Simulation summary

compound & space group & case & theory & remark & result \\
\hline
PtPdSi & P4/nmm & neutral platinum on the palladium site (PtPd), 24-site supercell, all Δμ = 0 relative to the elemental phases & MACE-MPA-0 (machine-learned potential) & - & ΔE$_f$ 0.1 eV \\
PdAu2 & R-3m & - & r²SCAN+SOC & doubtful: it includes the strain energy of another functional's geometry & E$_{form}$ -0.1 eV/atom \\
Cs$_2$LiSb & Cmcm & - & PET-MAD-S 1.6+D3(BJ) (machine-learned potential) & - & compression modulus 13 GPa \\
V$_3$Al(110) slab & P4/mmm & film thickness 8.6 Å & DFT-HSE06 & doubtful: it includes the strain energy of another functional's geometry & surface energy per unit area 2.6 J/m² \\
CsNaHgS$_2$ & C2/m & neutral native sodium interstitial ($\mathrm{Na_{i}}$), 30-site supercell, all Δμ = 0 relative to the elemental phases & SevenNet-l3i5+D3(BJ) (machine-learned potential) & - & ΔE$_f$ -0.9 eV \\
Sr$_2$Si(110) slab & Pnma & film thickness 6.4 Å & DFT-PBEsol & - & surface energy per unit area 0.6 J/m² \\
ScIrCoIn & F$\bar{4}$3m & neutral scandium on the indium site (ScIn), 32-site supercell, all Δμ = 0 relative to the elemental phases & r²SCAN+SOC & - & ΔE$_f$ -1.0 eV \\
Ru$_2$NiCu & P4/mmm & iron-on-copper substitution (FeCu), substitution level 1/9 & WC & doubtful: it includes the strain energy of another functional's geometry & substitution energy E$_{sub}$ -0.5 eV \\
GdPdAl & P-62m & - & DFT-r2SCAN & - & magnetic moment 2.5 μ_B/atom \\
Co$_2$Pt$_3$(110) slab & I4/mmm & film thickness 3.8 Å & DFT-PBEsol & - & surface energy per unit area 2.5 J/m² \\
CaMoSiO$_5$ & C2/c & neutral calcium monovacancy (VCa), 32-atom simulation cell & DFT-PBEsol & - & largest local magnetic moment (spin contribution) 0.897 Bohr magnetons \\
Sc$_2$HfB$_6$(10$\bar{1}$0) slab & P6/mmm & film thickness 4.7 Å & MACE-MPA-0 (machine-learned potential) & - & surface energy per unit area 2.6 J/m² \\
SnGeSeTe & Pm & neutral germanium monovacancy (VGe), 32-atom simulation cell & DFT-PBEsol & - & theoretical gap between the highest occupied and lowest unoccupied levels 0.000 eV \\
V$_2$MoAu & P4/mmm & - & DFT-HSE06 & - & theoretical VBM–CBM gap 0.0 eV \\
CaCu$_4$In & F$\bar{4}$3m & strontium-on-calcium substitution (SrCa), substitution level 1/4 & DFT (LDA) & - & density of states within about 0.4 eV of the Fermi energy 0.424 states/eV per atom \\
Sc$_2$SnN(11$\bar{2}$0) slab & R$\bar{3}$m & film thickness 9.8 Å & r²SCAN+D3(BJ) & - & density of states within about 0.2 eV of the Fermi energy 0.474 states/eV per atom \\